Computed values

According to r2SCAN+rVV10, O6PbSr2Zr (P4mm) has a computed E_g of 1.36 eV.